{"compound": "pyrochlore LHO", "method": "rVV10", "calculated band gap [eV]": 4.17, "expt.": "La2Hf2O7 (pyrochlore, Fd-3m): optical gap 5.55 eV (film, indirect, annealed at 950 C, transmittance Tauc plot)"}
{"compound": "orthorhombic ZrSnS3", "space_group": "Pnma", "method": "PBEsol, harmonic, on the crystal relaxed again in that", "highest phonon at Γ with LO-TO splitting [cm⁻¹]": 331}
{"compound": "C14 ScMn2", "space_group": "P63/mmc", "method": "r²SCAN+D4", "spin moment of Mn [μB]": 3.33}
{"compound": "CuSiO3·H2O dioptase", "method": "optB88-vdW", "spin moment of Cu [μB]": 0.61}
{"compound": "paraelectric antimony sulphoiodide", "method": "OFR2", "calculated least direct gap [eV]": 1.79, "expt.": "smallest direct gap 1.88 eV (paraelectric, along c, 298 K, E parallel to c, absorption edge)"}
{"compound": "rhombohedral cesium tribromogermanate", "system": "on the r2SCAN+rVV10 structure", "method": "G₀W₀@r²SCAN", "calculated least direct gap [eV]": 2.20}
{"compound": "CsCl-type caesium iodide", "space_group": "Pm-3m", "system": "on the r2SCAN+rVV10 structure", "method": "RPA", "bulk modulus [GPa]": 14, "expt.": "bulk modulus 11.9 GPa (CsCl structure, from equation-of-state fit, high-pressure X-ray diffraction)"}
{"compound": "trigonal TlAgSe2", "space_group": "P-31m", "method": "HSEsol", "calculated band gap [eV]": 0.00, "expt.": "TlAgSe2 (phase not stated): band gap 0.72 eV"}